When a Zn atom (bonded to 4 O; 2.98 Å from the defect) at interstitial H (charge +1; as a hydroxyl; nearest metals Ga at 2.4 Å, Zn at 2.5 Å, Zn at 2.7 Å, Zn at 2.8 Å and Ga at 3.0 Å) in a-InGaZnO₄ is calculated with r2SCAN (remark: such values missed their lab check; a learned potential made the glass), the ⁶⁷Zn quadrupole coupling C_Q (eQV_zz/h) is -14.4 MHz and the EFG tensor asymmetry is 0.66.